DFT results

formula	system	method	Bader charge of the reacting Sn atom at the transition state [e]	Bader charge of the reacting F atom at the transition state [e]	Bader charge of the reacting B atom at the transition state [e]	Bader charge of the reacting Cl atom at the transition state [e]
SnF4(001) facet	ligand transfer F* + BCl3 → Cl* + BFCl2, which hands Cl to a top Sn atom (originally bonded to 6 F; already with 1 Cl in place of as many F), 1.65 nm^2 surface supercell	r2SCAN+rVV10	2.55	-0.83	2.20	-0.54